Within PBEsol ΔSCF on r2SCAN+rVV10 geometries, a surface O atom (bonded to 2 Hf, and to C of the adsorbate; 0.1 Å above the adsorbate-free surface's top heavy atom) beside intact adsorbed W(CO)6 on pristine (-111) facet of m-HfO2 (areal coverage of 0.76 per square nanometer) (remark: its lab check passed, but had no case like this) is found to have an O 1s binding energy (referenced to the vacuum level of the adsorbate-free surface, calibrated to one measured line) of 536.84 eV and a XPS chemical shift of O 1s from the substrate component of 1.19 eV.
One impact of a neutral 50 eV Ar atom on Si(111), with one CH3 on each top Si atom (incident along the normal, on a line that passes 1.03 Å from H 2.3 Å above the top and 1.30 Å from H 2.3 Å above the top, slab at 0 K, at the moment of the greatest force on the projectile) was studied in r2SCAN molecular dynamics (remark: one trajectory, not a mean), where its force on the incident particle equals 40.5 eV/Å, its distance from the impinging particle to its closest silicon neighbor equals 1.52 Å and its projectile kinetic energy equals 10.76 eV.
Within PBEsol on HSE06 geometries, the nitrogen-silicon pair (NO–SiLa) in hexagonal lanthanum(III) oxide (charge -1, spin 1/2, on the O site with 4 La at a mean 2.39 Å, about C1 symmetry, nucleus: La with 7 O at 2.33 to 2.85 Å, 3.76 Å from the atom with the most spin) (remark: this charge is never the stable one; the cell is far too small for this state; the isotropic part lacks core polarization) is found to have an A_iso(¹³⁹La) of 58.8 MHz and a lanthanum-139 axial hyperfine parameter b (with A∥ = a + 2b) of 6.27 MHz.
Within optB88-vdW//rev-vdW-DF2, CO2 on the (211) surface of rhodium precovered with 9.4 CO species per nm² (in-plane cell area 1.07 nm²) (remark: the same calculation in rev-vdW-DF2 missed its lab check on clean surfaces; it binds differently on the clean surface) is found to have an E_ads − E_ads(clean surface), positive if weaker of 0.38 eV.
Within rev-vdW-DF2, the surface reaction HCHO_ads → HCO_ads + H_ads on Mo(110) with 2.7 × 10¹⁴ cm⁻² of preadsorbed CH2CHCH2 (in-plane cell area 1.12 nm²) (remark: not checked against measurements) is found to have an energy change of the surface reaction, each species adsorbed on its own of -0.62 eV.
An N atom (in C6H18HfN3; bonded to 2 C and Hf, and to Zr of the surface) of the adsorbed product of the step O-H* + Hf(NMe2)4 → O-Hf(NMe2)3* + HNMe2 on hydroxylated (001) surface of monoclinic ZrO2 with 7.5 bridging OH groups per nm² (areal coverage of 0.93 per square nanometer) was studied in HSE06 ΔSCF on r2SCAN+rVV10 geometries (remark: its lab check passed, but had no case like this; the product may have lower forms), where its N 1s binding energy (referenced to the vacuum level of the adsorbate-free surface, calibrated to one measured line) equals 402.92 eV.
Within HSE06, the lithium-silicon pair (LiGa–SiGa) in monoclinic gallia (charge 0, spin 1/2, on the Ga site with 4 O at a mean 1.84 Å and the Ga site with 4 O at a mean 1.84 Å, about C1 symmetry, nucleus: Ga with 4 O at 1.83 to 1.86 Å, 3.3 Å from the atom with the most spin) is found to have a ⁶⁹Ga quadrupolar coupling constant CQ of 16.5 MHz, an asymmetry parameter of the electric-field-gradient (EFG) tensor of 0.67, a net unpaired spin inside the atomic Voronoi polyhedron of -0.002 electrons, an integrated s spin density inside the atomic PAW sphere of -0.001 electrons, a p contribution to the site's PAW-sphere spin magnetisation of -0.001 electrons and an integrated d spin density inside the atomic PAW sphere of 0.001 electrons.
boron in place of an zirconium atom in amorphous Cu50Zr50 (mean of the per-site values) was studied in r2SCAN (remark: a learned potential made the glass), where its Bader charge on the B atom equals -1.22 e, its Bader atomic volume of B equals 12.9 Å³, its m_B equals 0 μB and its shortest B–X distance (X = any atom) equals 2.06 Å.
(10-10) cleavage through a layer of substitutional Y on Ga sites in hexagonal gallium(III) nitride in P63mc (WZ phase, Y coverage of the plane 1.51 nm⁻² = 1 per 4 primitive surface cells, cell charge q = 0, interlayer distance at the cut 1.84 Å, both surfaces Ga–N terminated) was studied in HSE06 on r2SCAN geometries (remark: not checked against measurements), where its relaxed ΔW_sep per Y atom (bulk-to-surface E_seg, negative if embrittling) equals -1.35 eV, its relative change in relaxed work of separation with respect to the pure crystal equals -9.1 % and its ideal work of separation to form two relaxed surfaces equals 3.26 J/m2.
The fluorine-magnesium pair (FO–MgHf) in hafnium zirconate in Pc (polar orthorhombic phase, Hf and Zr in alternate (001) planes, charge 0, spin 1/2, on the O site with 1 Hf and 2 Zr at a mean 2.11 Å, about C1 symmetry, nucleus: Hf with 7 O at 2.02 to 2.26 Å, 2.26 Å from the atom with the most spin) was studied in r2SCAN on HSE06 geometries (remark: this charge is never the stable one; the isotropic part lacks core polarization), where its A_iso(¹⁷⁷Hf) equals -14.9 MHz and its dipolar ¹⁷⁷Hf hyperfine coupling constant T (A∥ = a_iso + 2T) equals -0.47 MHz.
Within PBEsol, atomic site-swapping disorder in tetragonal iron disilicide in P4/mmm (long-range order parameter S = 0.74 (S = 1 fully ordered, S = 0 fully random), ferromagnetic starting moments) (remark: not fully relaxed) is found to have a typical Fe–Fe nearest-neighbor distance of 2.58 Å, a typical nearest-neighbor distance from Fe to Si of 2.27 Å and a typical Si–Si nearest-neighbor distance of 2.36 Å.
Within RPBE on rescaled PBEsol geometries, a free-standing 0.99 nm diameter [110] nanowire of Co in Fm-3m (18 atoms per repeat, 300 K, current along the wire) (remark: not checked against measurements; a lower magnetic state may have been missed) is found to have a ballistic conductance of 13.8 G₀, a ballistic conductance per unit cross-sectional area of 1.33 ×10¹⁵ S/m², a bulk-normalized ballistic conductance per area of 0.834, a fraction of bulk conductivity at the same constant scattering time of 0.903 and a majority-spin fraction of the ballistic conductance of 44 %.
Within HSE06, Ca on Al's site next to a vacancy of Al in wurtzite AlN in P63mc (net spin 0 μB at charge 0 and 1 μB at charge -1) (remark: a lower electronic state was found; from an extrapolated curve; such barriers missed their lab check, and real ones can be far lower) is found to have an electron capture barrier Eb (classical, CCD, initial charge state q = 0) of 1.66 eV.
Within r2SCAN, the carbon-vacancy pair (CN–VN) in β-trisilicon tetranitride (at N sites with 3 Si neighbors (average 1.73 Å) and 3 Si neighbors (average 1.74 Å), spin moment 0 μB in the +2 charge state and 1 μB in the +1 charge state, with the +1 charge state in a metastable structure) (remark: one charge is never the lowest (negative U); such barriers missed their lab check, and real ones can be far lower) is found to have a Marcus barrier for electron capture in charge state +2 of 0.94 eV, a classical hole-capture energy barrier from the crossing of the configuration-coordinate curves, initial charge +1 of 0.15 eV and a Marcus-theory energy barrier to hole capture, initial charge +1 of 0.15 eV.
An ordered monolayer of the phosphonic acid C8H19O3P (R-PO(OH)2 → RPO3* + H2, R = octyl) on clean RuAl(110) surface was studied in r2SCAN+rVV10 on rev-vdW-DF2 geometries (remark: this kind of calculation missed its lab check; r2SCAN+rVV10's magnetism here may be an artefact; at one density or more, the molecules pull a cation off the surface, and may etch it), where its surface coverage giving the lowest energy per molecule, out of 3.19 and 3.99 equals 3.19 molecules/nm².
K dissolved in cubic Ru1 Ti1 in Pm-3m (chemical-potential range limited by precipitation of the pure elements or by vacancies forming spontaneously, without other compounds as competing phases) was studied in PBEsol on r2SCAN geometries (remark: the same calculation in r2SCAN missed its lab check), where its activation energy for Ru-vacancy-mediated diffusion at equilibrium under Ru-rich conditions, referenced to the most stable site equals 8.45 eV and its equilibrium activation energy for diffusion by the Ru vacancy mechanism, relative to its most stable site (Ti-rich limit) equals 4.70 eV.
The band of the antisymmetric N-C stretch of CH3 bonded to N (mixed with the rock of CH3 bonded to N; one mode per cell) at the reacting site after the step SiMe3(NMe2) → SiMe3* + NMe2* on siloxane-terminated α-quartz SiO2(0001) (in-plane cell area of 1.4 nm²) was studied in rev-vdW-DF2 (remark: such values missed their lab check in r2SCAN+rVV10; the product may have lower forms), where its wave number (harmonic) equals 1162 cm-1.
A freestanding 2.95-nm-thick (001)-oriented thin film of tetragonal niobium monoarsenide in I41md (20 atomic planes, different top and bottom terminations (top: Nb), ordered array of 8.3 N adatoms per nm² on the upper surface, at 300 K, current flow in the better-conducting in-plane ⟨100⟩ direction) was studied in PBEsol + non-self-consistent spin-orbit coupling on rescaled r2SCAN geometries (remark: not checked against measurements), where its conductance per unit width in the ballistic limit (Fermi energy shifted by -0.2 eV) equals 13.1 G₀/nm, its conductance per unit width in the ballistic limit (Fermi energy shifted by -0.1 eV) equals 11.9 G₀/nm, its conductance per unit width in the ballistic limit (Fermi energy shifted by +0.1 eV) equals 6.11 G₀/nm and its conductance per unit width in the ballistic limit (Fermi energy shifted by +0.2 eV) equals 6.28 G₀/nm.
a bilayer of SnSSe (S-Sn-Se from the bottom) with its upper layer shifted 1/6 of the cell's long diagonal from AbC CbA stacking (sites lettered from the bottom, anions in capitals, AbC AcB is at 1/3) was studied in r2SCAN+rVV10 (remark: not checked against measurements), where its E − E(AbC AcB) equals 49.64 meV per unit cell, its perpendicular distance between facing atomic planes of neighbouring layers equals 3.536 Å and its electrostatic potential step Δφ across the slab (vacuum above minus below) equals 594.7 mV.
Within r2SCAN, substitutional gallium on the titanium site (GaTi) in cubic titanium mononitride in Fm-3m is found to have a Bader charge on Ga of 1.76 e, a Ga site moment, m(Ga) of 0 μB and a shortest Ga-N interatomic distance of 2.09 Å.
an O vacancy near the interface of amorphous Al2O3 on ZnO(11-20) (0.5 Å into the amorphous Al2O3 from interface 1, at a site bonded to 2 Al + 1 Zn) was studied in r2SCAN (remark: one site in one model; shallow levels aren't counted; a lower structure may be missing), where its q (E_VBM ≤ EF ≤ E_CBM, ZnO) equals 2 e.
A Ga atom (bonded to 4 O; 3.24 Å from the defect) at interstitial H (charge -1; as H on metal; nearest metals Zn at 1.7 Å, Ga at 1.7 Å, Zn at 2.7 Å, Zn at 3.0 Å and Zn at 3.1 Å) in amorphous GaZnO_x (Ga/Zn = 1/2) was studied in r2SCAN (remark: not checked against measurements; a learned potential made the glass; usually not the lowest form at this charge; without the cell's charged background, about 0.2 eV higher per unit of positive charge; with the core hole its sign may differ), where its initial-state Ga 1s binding energy relative to the average for gallium in the defect-free film equals -0.03 eV and its change in the atom's initial-state Ga 1s binding energy on introducing the defect equals 0.16 eV.
An O atom (bonded to 4 Zn at 1.96 to 2.06 Å) (the lower in coupling of 2 such) in amorphous Ga-Zn oxide (Ga:Zn = 1:5) (defect-free, quenched sample 5) was studied in r2SCAN with semicore states (remark: such values missed their lab check; a learned potential made the glass), where its C_Q(¹⁷O) equals 2.14 MHz.
the reaction Si2H6* → SiH3SiH2* + H* on Si-terminated TaSi2(10-12) precovered with 6.5 I per nm² (1.53 nm² cell) was studied in harmonic transition-state theory on r2SCAN+rVV10//rev-vdW-DF2 (remark: the same calculation in rev-vdW-DF2 missed its lab check on clean surfaces' barriers; the surface itself rearranges; the layer rearranges into a higher form than its reference, and a lower one may exist; the search may have missed a lower arrangement of the layer; any barrier to entering the layer is left out), where its log10 of the reactive sticking probability at 300 °C, assuming no blocking by the layer equals -12.3.